Computed values

formula; space group; theory; result
monoclinic Hf3Fe5P4; Pm, #6; r2SCAN; "plasma frequency ωp 1.21 eV; r.m.s. Fermi speed 1.40 ×10⁵ m/s; ρ0 × λ 50.0 ×10⁻¹⁶ Ω m²; plasma frequency along the direction where it is lowest 0.68 eV; ħω_p (max) 1.56 eV; ρ × λ (best axis) 33.1 ×10⁻¹⁶ Ω m²"
Ba4NiRe2O12; R-3m; r2SCAN+U; "abs(CQ) for Re 185 MHz; frequency of the uppermost Re NQR line 55.5 MHz"
SrCaPd2; P4/mmm; r2SCAN; "volume-normalised absorption cross-section of a small spherical particle in water over 400–700 nm 35 μm²/μm³; volume-normalised absorption cross-section of a small spherical particle in water over 700–1350 nm 4.7 μm²/μm³"
monoclinic SrPdGa11; C2/m, #12; r2SCAN; "imaginary part of the interband dielectric function at 0.5 eV 146; imaginary part of the interband dielectric function at 0.75 eV 105; imaginary part of the interband dielectric function at 1 eV 79; imaginary part of the interband dielectric function at 1.25 eV 67; imaginary part of the interband dielectric function at 1.5 eV 53; imaginary part of the interband dielectric function at 2 eV 33"